With r2SCAN meta-GGA, we obtain for a (10$\bar{1}$1)-oriented film of CY$_{2}$ (about 9 Å thick) a work function φ of 2.85 eV.
With DFT (PBEsol), we obtain for Cd2Zn3STe4 (R3m) a bulk modulus B$_{0}$ of 48 GPa.
With WC, we obtain for the (101) face of Ga$_{4}$ScV$_{2}$ (I4/mmm) (8.0 Å film) (remark: doubtful: it includes the strain energy of another functional's geometry) a γ$_{surf}$ of 1.71 J m-2.
With r2SCAN meta-GGA, we obtain for AlIrLa (Pnma) a mean atomic volume of 21.0 Å3/atom.